Calculations on a W_i center in sinoite (disilicon dinitride oxide) with DD-RSH-CAM (remark: a lower state may be missing; this method missed its lab check on levels) yield an emission bandwidth at 300 K for hole capture by a center of charge +1 of 0.88 eV.
With GGA-PBEsol, we obtain for Cu_5 on unpassivated Ge(100) p(2×2) (buckled-dimer reconstruction) (minimum-energy configuration found, non-reacted with the surface) (remark: the same calculation in r2SCAN+rVV10 missed its lab check; may include a change of the surface itself; an atom lies within the surface) an energy per atom relative to the bulk metal of 0.70 eV, a cluster binding energy per atom with respect to atoms in vacuum (> 0 if bound) of 3.38 eV and a splitting energy into 3-atom + 2-atom adsorbed clusters of -0.43 eV.
With r2SCAN meta-GGA, we obtain for hcp Ru (11-22)[1-100] symmetric tilt grain boundary containing P (lowest-energy site, one solute atom per 0.95 nm²) a d_min(P-Ru) at the P solute of 2.45 Å, a Q_Bader(P solute) of -0.35 e and a V_Vor(P solute) of 13.4 Å3.
With ωB97M-V//PBE0-D3(BJ), we obtain for the gas-phase reaction Ni(allyl)2 → Ni(allyl) + allyl (remark: not checked against measurements; unsure, as CCSD(T) disagrees) a ΔH_diss(298 K) of the bond of 320.9 kJ/mol, a G(products) − G(reactants) at 298 K and 1 bar of 261 kJ/mol, a G(products) − G(reactants) at 500 K and 1 bar of 219 kJ/mol and a G(products) − G(reactants) at 700 K and 1 bar of 179 kJ/mol.
With rev-vdW-DF2, we obtain for adsorbed AlH2(Me-amd) on nickel (111) (Me-amd: N,N'-dimethylacetamidinate) (remark: some starts fell apart, so it may be short-lived) a vibrational zero-point energy change accompanying adsorption of 0.04 eV, a total net Bader charge summed over the adsorbate atoms of 0.55 e, a change in work function due to adsorption of one adsorbate per 0.85 nm² of -1.97 eV and a highest harmonic vibrational frequency of the adsorbate of 3066 cm-1.
With harmonic transition-state theory on r2SCAN+rVV10//rev-vdW-DF2, we obtain for the Si2H6* + F* -> SiH3SiH2* + HF* step on the Si-terminated TaSi2(10-12) slab (remark: the same calculation in rev-vdW-DF2 missed its lab check on barriers; an adsorbate has partly split; a lower path, on which other bonds change too, may exist; a much lower path may exist) a log10 of the forward rate constant in s⁻¹ at 200 °C, per site at unit coverages of -11.1, a log10 of the forward rate constant in s⁻¹ at 300 °C, per site at unit coverages of -6.5 and a log10 of the forward rate constant in s⁻¹ at 400 °C, per site at unit coverages of -3.3.
With transition-state theory on rev-vdW-DF2//r2SCAN+rVV10, we obtain for the etch step (*Si)3SiF + HF(g) + H2O(g) → (*Si)2SiF2 + *SiH + H2O(g) (HF breaking the Si-Si back bond, with H2O as the proton's relay) on (111) surface of silicon with one H atop every top-layer Si atom (1.15 nm² surface cell) (remark: r2SCAN+rVV10 missed its lab check on barriers; a lower path may exist; other bonds change too) a log10 k_ads→TS (s⁻¹) at 25 °C, adsorbed state as reactant of -17.5, a log10 k_ads→TS (s⁻¹) at 250 °C, adsorbed state as reactant of -5.3 and a log10 k_ads→TS (s⁻¹) at 600 °C, adsorbed state as reactant of 1.3.
With r2SCAN-D4//ωB97X-D3(BJ), we obtain for gaseous Cu(acac)(CNMe) (name: (acetylacetonato)(methyl isocyanide)copper) (remark: not checked against measurements; the ion is at best metastable) a negative-ion vertical detachment energy of 0.90 eV.